Calculated properties

formula; system; method; remark; Mg 2p3/2 core-level binding energy (CLBE, from the surface's pre-adsorption vacuum level, aligned to one measured peak) [eV]
pristine MgO (100) facet; "surface Mg atom (bonded to 5 O, and to Cl of the adsorbate; 0.1 Å above the adsorbate-free surface's top heavy atom; one of 3 alike) beside intact adsorbed SiHCl3, coverage = 0.71/nm2"; PBEsol ΔSCF on r2SCAN+rVV10 geometries; "its lab check passed, but had no case like this; its calibration, in a metal, may not carry over; a bond of the surface opens"; 53.74